Relaxed structures from a DFT study of the aqueous cleavage of the Ge-H bond of Ge(SiH3)3-H (a cluster model of SiGe) by water (helped by H3PO4); 3 further explicit waters

They can include metastable forms and fragments. Learned potentials proposed many of the starting structures.

The reactants' complex (1 Ge, 21 H, 8 O, 1 P and 3 Si atoms, singlet), relaxed in B3LYP-D4 in a continuum of water:
34
pbc="F F F"
Si -2.896 2.021 -0.488
Ge -1.945 -0.059 -1.189
Si -0.465 0.255 -3.041
Si -3.682 -1.582 -1.806
H -1.163 -0.678 -0.015
O 1.11 -1.573 2.365
O -0.188 0.716 2.319
P 0.633 1.966 1.822
O 0.892 1.799 0.279
O 2.033 1.934 2.549
O -0.095 3.219 2.104
O 3.43 -0.196 1.908
O 2.372 -0.179 -0.584
O 1.076 -2.513 -0.25
H -1.921 3.133 -0.62
H -4.078 2.336 -1.334
H -3.342 1.94 0.927
H -1.259 0.56 -4.261
H 0.325 -0.978 -3.295
H 0.472 1.381 -2.801
H -4.46 -1.03 -2.946
H -3.115 -2.894 -2.217
H -4.615 -1.812 -0.671
H 0.989 -2.104 3.168
H 2.042 -1.252 2.381
H 0.285 -0.176 2.335
H 1.895 -1.053 -0.6
H 2.626 1.142 2.35
H 4.379 -0.29 2.081
H 3.303 -0.219 0.928
H 1.442 1.015 -0.045
H 2.764 -0.054 -1.461
H 0.175 -2.455 -0.604
H 0.981 -2.321 0.711

The products' complex (1 Ge, 21 H, 8 O, 1 P and 3 Si atoms, singlet), relaxed in B3LYP-D4 in a continuum of water:
34
pbc="F F F"
Si 1.837 -1.399 1.684
Ge 1.887 0.374 0.065
Si 3.836 1.773 0.208
Si 1.469 -0.297 -2.207
H 0.92 3.077 3.061
O -1.315 -3.16 -0.764
O -1.836 0.305 0.985
P -2.707 0.051 -0.304
O -1.794 -0.691 -1.346
O -3.021 1.428 -0.982
O -3.955 -0.667 0.062
O -3.724 -3.366 0.479
O 0.436 1.479 0.522
O -0.924 2.884 -1.375
H 1.875 -0.822 3.052
H 3.018 -2.277 1.483
H 0.596 -2.199 1.523
H 4.041 2.244 1.601
H 3.674 2.946 -0.689
H 5.014 0.979 -0.224
H 0.628 0.719 -2.884
H 0.838 -1.634 -2.28
H 2.794 -0.357 -2.878
H -0.589 -3.25 -0.127
H -2.141 -3.366 -0.252
H -0.94 0.753 0.822
H -1.553 -1.656 -1.113
H -2.212 2.02 -1.188
H -3.877 -2.392 0.394
H -3.694 -3.535 1.433
H 0.635 2.024 1.303
H 1.632 2.857 2.898
H -0.321 2.447 -0.723
H -0.527 2.71 -2.243
